Formula; Space group; Theory; Electrons per atom (filled shells, Mn 3d); Band centre from the Fermi level (filled shells, Mn 3d) [eV]; Electrons per atom (filled shells, Rh 4d); Band centre from the Fermi level (filled shells, Rh 4d) [eV]; Electrons per atom (filled shells, Cu 3d); Band centre from the Fermi level (filled shells, Cu 3d) [eV]
tetragonal MnRhCuZn; I-4m2; r²SCAN; 5.6; -3.28; 8.7; -2.76; 9.8; -3.44